Computed values

Calculations on HfSnF8 [Cmmm] with r2SCAN yield an average discharge voltage to a 1.5 V cutoff vs. Li metal of 3.17 V, a Li storage capacity down to 1.5 V of 239 mAh/g and a relative volume change upon reaction with lithium down to 1.5 V of 24 %.